## the reaction CH3OH* → CH3O* + H* on Mo(110) precovered with 2.3 acac per nm², 1.75 nm² cell, acac: acetylacetonate
r2SCAN+rVV10//rev-vdW-DF2 results
remark: the same calculation in rev-vdW-DF2 missed its lab check on clean surfaces' barriers; the layer has a lower arrangement that the search missed; the barrier may be too high, as the path starts above the reactants' lowest state; any barrier to entering the layer is left out
transition-state energy relative to the gas-phase reactant: -0.50 eV